Simulation summary

Within r2SCAN+rVV10, SiHCl3 adsorbed on bare Si0.5Ge0.5(100), with buckled dimers (p(2×2)) (coverage 0.82 per nm², intact) (remark: one random arrangement of the alloy; at best metastable, as a reacted form is lower in r2SCAN+rVV10) is found to have a minimum non-bonding separation of adsorbate Cl from surface Si of 2.99 Å, a largest change in Si-Cl bond length on adsorption of 0.029 Å and a largest change in Si-H bond length on adsorption of 0.000 Å.